Computed values

Ni at the Ru/TiN coincidence phase boundary, (0001) plane of Ru against the Ti-terminated (111) plane of TiN, energetically preferred site, 1.01 nm² of interface per solute atom, 16:13 surface cells matched at 13.9°, mismatch strain of 0.3% and 0.3% taken up by TiN by DFT (r2SCAN) (remark: an idealized interface, with no sites tried inside the TiN) => shortest Ni-Ti distance from the solute 2.38 angstrom, shortest Ni-Ru distance from the solute 2.53 angstrom, Bader partial charge of the Ni impurity atom -0.27 e, magnetic moment of the Ni solute (Hirshfeld) 0.00 μ_B, Voronoi volume of the Ni solute 13.4 Å³
a-HfO2 slab with 6.7 surface OH per nm², reaction O-H* + Hf(MeCp)2Me(OMe) → O-Hf(MeCp)2Me* + MeOH (Hf(MeCp)2Me(OMe) = methoxo(methyl)bis(methylcyclopentadienyl)hafnium) at a full inhibitor layer of aniline (bound by aniline + OH* → C6H6N* + H2O; 4.2 per nm²), less one molecule per cell,, 1.19 nm² supercell by optB88-vdW//r2SCAN+rVV10 (remark: not checked against measurements; a surface atom is drawn up, over an unknown barrier; an unconfirmed saddle; one patch of a glass that a learned potential made) => ΔE_TS (vs. separated reactants) 0.83 eV, reaction barrier from the adsorbed state 1.96 eV, TS energy on the inhibited surface relative to that on the uninhibited surface, each at its best site 1.60 eV
m-ZrO2(-111), clean surface, etch step SF6(g) → F (on 1 Zr) + F (on 2 Zr) + SF4 (on 1 Zr), where the SF4 is held only through its F, with no bond from its S to the surface (SF6 breaking its S-F bond), 1.33 nm² surface cell by RPBE//r2SCAN+rVV10 (remark: not checked against measurements) => adsorption energy of the reactant in the initial state, negative when bound 0.30 eV
zinc-blende InAs (F-43m), Li on In's site, charge -2, no free-carrier scattering by r2SCAN + T-matrix and Boltzmann transport (remark: this method missed its lab check on dopants that give free carriers; the defect's scattering is probably a little low; the change in the bonds probably reaches beyond the atoms calculated; the host's gap nearly or wholly closes in this functional) => lattice thermal conductivity at room temperature for a defect concentration of 1 × 10¹⁷ cm⁻³ 24.1 W/m-K, lattice thermal conductivity κ_L (300 K, 1e18 defects/cm³) 23.8 W/m-K, lattice thermal conductivity (LTC) with 1 × 10^19 defects/cm^3 at room temperature 21.2 W/m-K, lattice heat conductivity for 1 × 10²⁰ defects per cubic centimetre at room temperature 12.6 W/m-K, phononic thermal conductivity at room temperature with 1 × 10²¹ defects per cubic centimetre 5.15 W/m-K
Me-amd adsorbed on Ni/Si-terminated NiSi(111), Me-amd: N,N'-dimethylacetamidinate by optB88-vdW//rev-vdW-DF2 (remark: the same calculation in rev-vdW-DF2 missed its lab check) => energy of formation from CH4(g), NH3(g) and H2(g) 2.26 eV
gaseous HfCl4(thf), name: tetrachloro(tetrahydrofuran)hafnium by ωB97M-V//ωB97X-D3(BJ) => positive-ion energy change on relaxing from the neutral's geometry -1.16 eV, negative-ion energy change on relaxing from the neutral's geometry -0.43 eV
amorphous In-Zn mixed oxide with a molar In-to-Zn ratio of 1:3, In atom (with a share of the trapped electrons; neighbours O at 2.09, 2.22, 2.25 and 2.47 Å; nearest metal Zn at 2.91 Å; 3.88 Å from the defect) at an O vacancy holding one H (charge -1; as H on metal; the missing O was bonded to 1 In and 3 Zn; nearest metals Zn at 2.0 Å, Zn at 2.1 Å, Zn at 2.4 Å, In at 2.5 Å and Zn at 3.1 Å) by DFT (r2SCAN) (remark: a learned potential made the glass; it may ionize in a larger cell; metals trap two of the electrons, and in HSE06 such forms are almost never as stable as charge +1; includes a lasting rearrangement of the glass) => excess s-electron population in the atomic sphere over that of the same atom in the absence of the defect 0.20
Hf(HCl)NCl2 on Hf/N-terminated HfN(100) by optB88-vdW//rev-vdW-DF2 (remark: the same calculation in rev-vdW-DF2 missed its lab check) => reaction energy to form it from solid hafnium and gaseous HCl, NH3 and H2 -6.37 eV
a-Al2O3 slab with 7.2 surface OH per nm², reaction [C2H5S]* + Mo(CO)6 → [C2H5S]Mo(CO)5* + CO at a full inhibitor layer of ethanethiol (bound by EtSH + OH* → C2H5S* + H2O; 4.5 per nm²), A = 1.11 nm², P = 10 Pa by transition-state theory on ωB97M-V//r2SCAN+rVV10 (remark: not checked against measurements; one patch of a glass that a learned potential made; the slab has a lower form; with estimated vibrations) => lg(r_net / s⁻¹) per site, competing pathways excluded, T = 150 °C -8.4, lg(r_net / s⁻¹) per site, competing pathways excluded, T = 250 °C -6.8, lg(r_net / s⁻¹) per site, competing pathways excluded, T = 350 °C -5.6
GaAl7N8 (Cm, no. 8), Ru_i center, alloy with an ordered atomic arrangement by DD-RSH-CAM => nearest-neighbour Ru–N distance, charge state +3 2.01 angstrom, nearest-neighbour Ru–N distance, charge state +2 2.14 angstrom, nearest-neighbour Ru–N distance, charge state +1 2.15 angstrom, nearest-neighbour Ru–N distance, charge state 0 2.03 angstrom, nearest-neighbour Ru–N distance, charge state -1 2.01 angstrom, nearest-neighbour Ru–N distance, charge state -2 2.07 angstrom
the gas-phase dissociation ZnCl(NiPr2) → ZnCl + NiPr2 by B2GP-PLYP-D3(BJ)//ωB97X-D3(BJ) (remark: not checked against measurements) => BDE(0 K) 3.07 eV
reaction CH2* + O* → CH* + OH* on the Cu(111) surface by optB88-vdW//rev-vdW-DF2 (remark: not checked against measurements) => ΔE_rxn (species adsorbed separately) -0.14 eV
gas-phase dissociation nPrCHO⁺ → CH2CHO⁺ (rearranged) + C2H5, parent molecule: butanal by ωB97M-V//ωB97X-D3(BJ) (remark: not checked against measurements) => D(0 K) 2.79 eV
Y-substituted wurtzite Al0.75Sc0.25N (16.7% cation-site substitution), (0001)-oriented film at -3% biaxial strain, single Al28Sc12Y8N48 special quasirandom structure, lowest unconstrained polarization-switching path found for 48 formula units by DFT-LDA (remark: not checked against measurements) => ΔE_sw (switching barrier) 54.7 meV per formula unit
(In, Nb) co-doped monoclinic HfO2 (P21/c) with 12.5% In and 12.5% Nb on the cation sites, zero stress, one Hf24In4Nb4O64 special quasirandom structure (SQS) by r2SCAN+rVV10 => crystallographic density 9.324 g/cm3, effective polar phonon wavenumber 335 1/cm
the reaction BHCl2* → BCl2* + H* on W(110) by harmonic transition-state theory on r2SCAN+rVV10//rev-vdW-DF2 (remark: the same calculation in rev-vdW-DF2 missed its lab check on barriers) => decadic logarithm of the forward rate coefficient in s⁻¹ at 200 °C 9.6, decadic logarithm of the forward rate coefficient in s⁻¹ at 300 °C 10.3, decadic logarithm of the forward rate coefficient in s⁻¹ at 400 °C 10.9, lg(k_rev/s⁻¹) at 300 °C, site-normalised, unit coverages 9.4, log10 of the reactive sticking probability at 300 °C 0.0
CoSi2 (cobalt disilicide) (Fm-3m, no. 225), Na diffusion by exchange with a vacancy, substituting for Si, as a complex with a vacant Si site by DFT (r2SCAN) (remark: not checked against measurements; the host rearranges differently round the pair and the lone vacancy) => binding energy of the solute–vacancy pair (positive values mean binding) 2.15 eV
clean (100) surface of TiN, reaction MoO2Cl2 → MoO2Cl* + Cl* at a full inhibitor layer of 1,2,4-triazole (bound by triazole → C2H2N3* + ½ H2; 5.6 per nm²), A = 1.78 nm², P = 10 Pa by transition-state theory on rev-vdW-DF2//r2SCAN+rVV10 (remark: not checked against measurements; with estimated vibrations) => log k_b (base 10, backward reaction, s⁻¹) at 400 °C 2.1
Ru-on-Ru(0001) thermal ALD (Ru(EtCp)(dmpd) → NH3), doses: 10 Pa for 2 s then 100 Pa for 10 s, with 5 s purges, dmpd: 2,4-dimethylpentadienyl by a mean-field microkinetic model on rev-vdW-DF2 (worse than guessing on published processes) (remark: this model missed its lab check; the model has no sink for the precursor's carbon, so any that stays limits growth; no growth of Ru, with solid C favoured; that may be false, as this functional puts deposition too far uphill) => net areal density of Ru atoms added per cycle at 100 °C 0.00 atoms/nm², net areal density of Ru atoms added per cycle at 200 °C 0.00 atoms/nm², net areal density of Ru atoms added per cycle at 300 °C 0.00 atoms/nm², net areal density of Ru atoms added per cycle at 400 °C 0.015 atoms/nm²
fifth transition state in the aqueous cleavage of the Si-N bond of Si(NH2)3-N(SiH3)2 (a cluster model of silicon nitride) by two HF, 3 further explicit waters, etchant at 1 mol/L, its parts already together, associative path; at this point: Si-N breaks by ωB97M-V/SMD//B3LYP-D4 => Wiberg bond order between the central Si and the leaving N 0.14, charge of the central Si in Knizia's intrinsic atomic orbital scheme 1.83 e, IAO partial charge of the leaving nitrogen atom -1.14 e
amorphous In-Ga-Zn-O (In:Ga:Zn = 3:2:1), O atom (neighbours Ga at 1.99 Å (which has 5 O), In at 2.08 Å (5 O), In at 2.13 Å (5 O), In at 2.63 Å (6 O); 2.96 Å from the defect) at an O vacancy (charge +1; the missing O was bonded to 1 In, 1 Ga and 1 Zn; nearest metals In at 2.2 Å, Ga at 2.5 Å, Zn at 2.6 Å, Zn at 2.7 Å and In at 3.4 Å) by DFT (r2SCAN) (remark: not checked against measurements; a learned potential made the glass; it may ionize in a larger cell; this form is never the stable one in HSE06) => ¹⁷O isotropic hfcc -58.0 MHz, ¹⁷O hyperfine tensor eigenvalue closest to zero -53.3 MHz, ¹⁷O hyperfine coupling A_yy (intermediate-magnitude principal value) -53.9 MHz, largest-magnitude principal value of the ¹⁷O hyperfine tensor -66.8 MHz
process LuOCl(g) + e⁻ → LuCl(g) + O⁺(g) + 2e⁻ by r2SCAN-D4//ωB97X-D3(BJ) (remark: not checked against measurements) => thermochemical threshold at 0 K 19.81 eV
gaseous Ir(Me-amd)⁻, doublet, rearranged, anion of: (N,N'-dimethylacetamidinato)iridium by B2GP-PLYP-D3(BJ)//ωB97X-D3(BJ) (remark: spin-contaminated) => electronic spin-state splitting E_quartet − E_doublet 0.07 eV
wurtzite AlN with Mg on 33.3% of the cation sites and V on 16.7% of the cation sites, stress-free, one quasi-random Al24Mg16V8N48 cell, single domain by DFT (r2SCAN) (remark: the same calculation in r2SCAN+rVV10 missed its lab check; functionals disagree widely) => piezoelectric coefficient d33 15.3 pm/V, piezoelectric strain coefficient d33,f of a laterally clamped film, along c 9.83 pm/V
adsorbed Al cluster of size n = 2 on Rh(111), most stable configuration found, no reaction with the surface by DFT (PBEsol) (remark: the same calculation in r2SCAN+rVV10 missed its lab check) => cluster binding energy per atom vs. separated adatoms on the surface (positive = bound) 0.03 eV, reaction energy for cluster(N) → cluster(N−1) + isolated adatom, all adsorbed 0.07 eV, E_form per atom (vs. bulk metal) -0.98 eV, E_bind per atom, free-atom reference (positive = stable) 4.79 eV
Me-amd adsorbed on Al-terminated θ-CuAl2(001), Me-amd: N,N'-dimethylacetamidinate by rev-vdW-DF2 => minimum bond length from adsorbed-species nitrogen to surface aluminum 1.94 angstrom, longest C–N bond in the adsorbed species 1.47 angstrom, adsorbate C–C bond length 1.51 angstrom
the gas-phase reaction Ta(OEt)5 + H2 → TaH(OEt)4 + EtOH by r2SCAN-D4//PBE0-D3(BJ) (remark: not checked against measurements) => enthalpy change of the reaction at 298 K 130.2 kJ/mol
the gas-phase reaction VCl3(NMe2) → VCl3 + NMe2 by PBE0-D3(BJ) (remark: not checked against measurements) => reaction enthalpy for bond cleavage at 298 K 256.9 kJ/mol, ΔS(298 K, 1 bar) for the reaction 182 J/(mol K)
amorphous Si3N4 with 4.3 NH2 and 4.3 NH per nm², reaction NH2* + Hhfac → hfac* + NH3 (Hhfac = hexafluoroacetylacetone (enol)), 1.16 nm² cell by optB88-vdW//r2SCAN+rVV10 (remark: r2SCAN+rVV10 missed its lab check on barriers; a lower path may exist; its edge-sharing tetrahedra may be unusually reactive; one patch of a glass that a learned potential made; the slab has a lower form) => reaction barrier from the adsorbed state 0.75 eV, ΔE_TS (vs. separated reactants) -0.21 eV
amorphous In-Ga-Zn-O (In:Ga:Zn = 4:1:1), Ga atom (neighbours O at 1.89, 1.91, 1.93 and 2.05 Å; nearest metal Ga at 2.86 Å; 1.9 Å from the defect) with the most spin in its sphere at an O vacancy holding one H (charge 0; as H on metal; the missing O was bonded to 3 In and 1 Zn; nearest metals In at 1.9 Å, Ga at 1.9 Å, In at 2.5 Å, In at 3.0 Å and Zn at 3.0 Å) by DFT (r2SCAN) (remark: not checked against measurements; a learned potential made the glass; the structure isn't a minimum in HSE06; it may ionize in a larger cell; this method's Ga and In couplings were 30 to 70% too small in two measured radicals; the isotropic part lacks core polarization; this form is never the stable one in HSE06) => isotropic ⁶⁹Ga hyperfine interaction A_iso 1143 MHz, principal value of A(⁶⁹Ga) with the smallest magnitude 1091 MHz, principal ⁶⁹Ga hyperfine coupling constant of intermediate magnitude 1091 MHz, principal value of A(⁶⁹Ga) with the largest magnitude 1247 MHz
free-standing graphene sheet with one Ar atom on it and a V_6 pore (one missing hexagon) whose 6 edge atoms are replaced by O by HSE06-D3(BJ) on r2SCAN+rVV10 geometries (remark: r2SCAN+rVV10 missed its lab check on the few such cases measured; partly strain, at r2SCAN+rVV10's lattice constant) => potential energy at the permeation saddle point relative to infinite gas–sheet separation 0.37 eV, diffusion barrier through the sheet, starting from the physisorption site 0.48 eV
pristine TiN(100) compared to amorphous Si3N4 bearing NH2 (4.3 nm⁻²) and NH (4.3 nm⁻²), initial uptake of (2,4-dimethylpentadienyl)(ethylcyclopentadienyl)ruthenium after the inhibitor butanethiol (100 Pa; a full layer wherever it stays), under 10 Pa of precursor by transition-state theory on r2SCAN+rVV10 (no better than guessing on published processes) (remark: this method missed its lab check on sticking probabilities; first steps on ideal surfaces, not a film's selectivity; one patch of a glass that a learned potential made; the limits are for a further step that takes 1 s or no time; the slab has a lower form; this approach missed its lab check on selectivity; uptake on Si3N4 may be too low; uptake on TiN(100) is rough) => lower bound of log10 of the TiN(100)-to-Si3N4 uptake-rate ratio at 150 °C -83.5, upper limit of the common logarithm of the ratio of the uptake rate on the (100) surface of TiN to that on Si3N4 at 150 °C -75.8